DFT results

LaNiAs (#109)
functional: LDA
DOS within ~0.2 eV of EF: 0.536 states/eV per atom

WC-type molybdenum phosphide, biaxial ε∥ = +3%, (11-20) plane
functional: HSE
DOS within ~0.2 eV of EF: 0.299 states/eV per atom
average vF: 7.700 10⁵ m/s
strain energy: 41.08 meV per atom
avg. in-plane stress (+ = tension): 14.99 GPa

MoS3 (Imma), +2% biaxial strain in the (001) plane, other dimensions held
functional: HSE
DOS within ~0.2 eV of EF: 0.510 states/eV per atom
strain energy: 12.07 meV per atom
avg. in-plane stress (+ = tension): 5.034 GPa

LaCo2Ga2B (#123), [100]–[001] shear strain: +3.38%
functional: HSE
DOS within ~0.2 eV of EF: 0.270 states/eV per atom
spin polarization near the Fermi level: 62.06 %
maximum atom-resolved spin moment: 1.399 Bohr magnetons
strain energy: 4.600 meV per atom
shear component of the stress tensor: 2.845 GPa

NiAu2CuSn2 (#71), +1.5% uniaxial strain parallel to [001]
functional: vdW-DF2
DOS within ~0.2 eV of EF: 0.550 states/eV per atom

Hf2VIn (#123)
functional: SCAN+rVV10
DOS within ~0.2 eV of EF: 0.961 states/eV per atom
average vF: 3.058 10⁵ m/s

W2TaMo3 (P4mm)
functional: GGA-PBEsol
DOS within ~0.2 eV of EF: 0.483 states/eV per atom
modulus of rigidity (Hill average): 130.8 GPa
polycrystalline Young's modulus (Hill): 340.0 GPa
c11: 502.2 GPa
c12: 177.4 GPa
c13: 173.7 GPa

TiTaAl (#194)
functional: HSE
DOS within ~0.2 eV of EF: 0.238 states/eV per atom

Mo3Rh2Co (#187), at a pressure of 8 GPa
functional: SCAN
DOS within ~0.2 eV of EF: 0.882 states/eV per atom
spin polarization near the Fermi level: -7.16 %
maximum atom-resolved spin moment: 1.059 Bohr magnetons

MgTaN2 (#123)
functional: LDA (VWN)
DOS within ~0.2 eV of EF: 0.181 states/eV per atom
average vF: 9.376 10⁵ m/s

SrCuZn2In (#44)
functional: OFR2
DOS within ~0.2 eV of EF: 0.526 states/eV per atom

Mo3In (#223)
functional: WC
DOS within ~0.2 eV of EF: 0.539 states/eV per atom

Pt4Au (C2/m)
functional: r2SCAN+SOC
DOS within ~0.2 eV of EF: 1.201 states/eV per atom

Hf4AsN2S (#187)
functional: HISS
DOS within ~0.2 eV of EF: 0.314 states/eV per atom

Al2Tl2TeSe3 (P3m1)
functional: GGA-PBEsol
DOS within ~0.2 eV of EF: 0.120 states/eV per atom
modulus of rigidity (Hill average): 22.98 GPa
polycrystalline Young's modulus (Hill): 59.61 GPa
c11: 76.35 GPa
c12: 30.73 GPa
c13: 37.70 GPa

SrCuSi (#129), using the SrIrSi cell parameters
functional: MS-B86bl
DOS within ~0.2 eV of EF: 0.432 states/eV per atom

AuSn2In (#123)
functional: vdW-DF
DOS within ~0.2 eV of EF: 0.390 states/eV per atom
average vF: 11.63 10⁵ m/s

Nb2Si (P-62m)
functional: WC
DOS within ~0.2 eV of EF: 0.935 states/eV per atom

BaSbSi (#187)
functional: HSE
DOS within ~0.2 eV of EF: 0.379 states/eV per atom
average vF: 8.042 10⁵ m/s

NbWS4 (#10)
functional: GFN1-xTB (tight binding)
DOS within ~0.2 eV of EF: 0.636 states/eV per atom

ZrAuZn (#107)
functional: GGA-PBEsol
DOS within ~0.2 eV of EF: 0.823 states/eV per atom
average vF: 4.285 10⁵ m/s
modulus of rigidity (Hill average): 35.19 GPa
polycrystalline Young's modulus (Hill): 97.10 GPa
c11: 143.7 GPa
c12: 130.1 GPa

MgAgAl4 (#12), biaxial ε∥ = +2.4%, (001) plane
functional: r²SCAN
DOS within ~0.2 eV of EF: 0.340 states/eV per atom
strain energy: 5.365 meV per atom
avg. in-plane stress (+ = tension): 1.668 GPa

CSi9 (#160)
functional: r²SCAN
DOS within ~0.2 eV of EF: 0.031 states/eV per atom

Ru2GeO (#160)
functional: r2SCAN+rVV10
DOS within ~0.2 eV of EF: 0.732 states/eV per atom
average vF: 2.856 10⁵ m/s